{"formula": "europous chloride", "sg": "Pnma", "case": "neutral Cl monovacancy (12-fold site), Eu-rich limit, 24-atom supercell", "xc": "DFT-r2SCAN", "remark": "doubtful: it includes the strain energy of another functional's geometry", "formation energy [eV]": 0.17}